Calculated properties

Mo(110) with adsorbed CH3N(CH2)NH2 by r2SCAN+rVV10//rev-vdW-DF2 (remark: the same calculation in rev-vdW-DF2 missed its lab check) => reaction energy to form it from the gases CH4, NH3 and H2 1.70 eV
hydroxylated α-cristobalite SiO2(101) with 4.9 single silanols per nm², reaction La-O-H* + HfCl4 → La-O-HfCl3* + HCl (next cycle's ligand exchange; following O-H* + LaCp3 → O-La(C5H5)2* + CpH and then O-La(C5H5)2* + H2O → O-La(C5H5)(OH)* + CpH and then O-La(C5H5)(OH)* + H2O → O-La(OH)2* + CpH; the grafted La is bonded to two O and two OH of the surface), 1.63 nm² surface cell by HSE06-D3(BJ)//r2SCAN+rVV10 (remark: not checked against measurements; the reference surface relaxed to a lower form) => E_ads of the unreacted molecule (negative = bound) -2.69 eV, reaction energy from separated reactants to separated products, best site found -0.69 eV
the reaction Al(N(CH3)2)2(CH3)* → Al(N(CH3)2)2* + CH3* on Al-terminated Al3Ta(110) by rev-vdW-DF2 (remark: this method puts whole depositions too far uphill) => Δ_rE for separately adsorbed species 0.63 eV
gaseous GeF(OH)3, name: fluorotrihydroxygermane by binary-encounter-Bethe (BEB) theory on Hartree-Fock orbitals with an ωB97M-V threshold (remark: not checked against measurements) => total electron-impact ionization cross section at 15 eV 0.163 Å², total electron-impact ionization cross section at 20 eV 1.36 Å², total electron-impact ionization cross section at 30 eV 4.04 Å², total electron-impact ionization cross section at 50 eV 6.83 Å², total electron-impact ionization cross section at 70 eV 7.92 Å², total electron-impact ionization cross section at 100 eV 8.30 Å²
MeSO3H adsorbed on hydroxylated monoclinic ZrO2(-111), with 4.5 bridging OH per nm², 0.75 intact molecules per nm² by r2SCAN+rVV10 (remark: at best metastable, as a reacted form is lower in r2SCAN+rVV10; a bond of the surface opens) => net charge of the adsorbed species by Bader partitioning -0.05 e, vacuum level shift upon adsorption 0.23 eV
Si(SiH3)F2–H molecule in an aqueous medium, starting species, no attack yet on the dash-marked bond by ωB97M-V/SMD//B3LYP-D4 => Si-H WBO (bond to leaving group) 0.89, IAO-derived charge of the silicon center 1.35 e, partial charge on the leaving hydrogen from intrinsic atomic orbital analysis -0.18 e, HOMO energy -10.514 eV, orbital energy of the possibly diffuse LUMO 1.002 eV
the reaction CH3CO* → CH3C* + O* on Ru(10-15) by harmonic transition-state theory on rev-vdW-DF2 (remark: this method missed its lab check on barriers) => log10 of the forward rate coefficient in s⁻¹ at 200 °C 7.0, log10 of the forward rate coefficient in s⁻¹ at 300 °C 8.0, log10 of the forward rate coefficient in s⁻¹ at 400 °C 8.7, lg(k_rev/s⁻¹) at 300 °C, site-normalised, unit coverages -1.1
Ruddlesden-Popper Ca2SnO4, stress-free, space group Pbca, the ideal Ruddlesden-Popper cell's axes a ≤ b by GGA-PBEsol (remark: the same calculation in r2SCAN+rVV10 missed its lab check) => soft-mode frequency along the a axis 235 cm⁻¹, frequency of the soft mode polarized along b 235 cm⁻¹, soft-mode wavenumber along c 197 cm⁻¹, ratio of the soft-mode dielectric strength to the ionic permittivity along a 0.10, soft-mode dielectric strength normalised to the sum over all polar phonons (E ∥ b) 0.10, proportion of the ionic dielectric response along c arising from the soft phonon 0.38
substrate-free ultrathin HfO2 film (polar orthorhombic Pmn21 parent phase, (110) orientation, 2 cation layers), bare slab, Miller indices for a 3.4 × 5.1 × 3.8 Å cell by one-shot HSE06 on r2SCAN+rVV10 orbitals and geometries (remark: not checked against measurements; the k-mesh can miss a band edge) => E_vac − E_CBM(bulk) averaged over both faces 2.46 eV
InGaZnO4 (P2/m), Hg on Ga's site, Ga and Zn ordered in rows, charge 0, spin 1/2, about Cs symmetry, nucleus: Hg with 5 O at 2.09 to 2.21 Å, part of the defect, 2.18 Å from the atom with the most spin by DD-PBE0 on HSE06 geometries => atomic spin population (Voronoi partitioning) 0.193 electrons
wurtzite GaN, (Mg_Ga + v_Ga) complex, charge -1, spin 3/2, about C1 symmetry, nucleus: N with 3 Ga at 1.93 Å, 3.51 Å from the atom with the most spin by HSE => PAW-sphere p spin population of the atom 0.516 electrons
LaAuSb (#194), r2SCAN lattice parameters and atomic positions by LAK + Boltzmann transport with a constant relaxation time (remark: the same calculation in r2SCAN missed its lab check on Hall coefficients for a constant mean free path; without dispersion, so weakly bound layers or chains may lie too far apart; its Fermi surface is small, so slight doping could change this greatly) => low-field Hall coefficient R_0 for H ∥ a at T = 295 K 90.9 ×10⁻¹⁰ m³/C, low-field ordinary R_H (295 K, H ∥ c) 91.6 ×10⁻¹⁰ m³/C, ordinary Hall effect (OHE) coefficient averaged over orientations at 295 K (weak field, negative for electrons) 91.1 ×10⁻¹⁰ m³/C
surface reaction Mo(NH3)F2(ads) → Mo(NH2)F2(ads) + H(ads) on the Mo/N-terminated (001) plane of β-Mo2N by harmonic transition-state theory on r2SCAN+rVV10//rev-vdW-DF2 (remark: the same calculation in rev-vdW-DF2 missed its lab check on barriers; may include the slab's own magnetism) => log10 of the forward rate coefficient in s⁻¹ at 200 °C 4.9, log10 of the forward rate coefficient in s⁻¹ at 300 °C 6.2, log10 of the forward rate coefficient in s⁻¹ at 400 °C 7.1, lg(k_rev/s⁻¹) at 300 °C, site-normalised, unit coverages 0.5
the gas-phase protolysis B(CH3)3 + HCOOH → B(CH3)2(OCHO) + CH4 by transition-state theory with Eckart tunneling on ωB97M-V//ωB97X-D3(BJ) (remark: this method missed its lab check on rates) => log10 k_HPL at 100 °C (k in cm³/molecule/s) -20.8, log10 k_HPL at 200 °C (k in cm³/molecule/s) -19.7, log10 k_HPL at 300 °C (k in cm³/molecule/s) -18.9, log10 k_HPL at 400 °C (k in cm³/molecule/s) -18.3
clean TiN(100) surface, reaction butanal → C4H8O* (in which its C bonds to the surface's N), 1.16 nm² supercell by rev-vdW-DF2//r2SCAN+rVV10 (remark: r2SCAN+rVV10 missed its lab check on barriers; the path was followed in a higher electronic state) => transition-state energy relative to the adsorbed state 0.59 eV, E_TS − E(separated reactants) -0.60 eV
Ir(EtCp)(cod) adsorbed on Ir(111) precovered with 0.6 (EtCp) per nm², 1.61 nm² cell, cod: 1,5-cyclooctadiene by optB88-vdW//rev-vdW-DF2 (remark: the same calculation in rev-vdW-DF2 missed its lab check on clean surfaces) => chemisorption or physisorption energy (negative if bound) -1.49 eV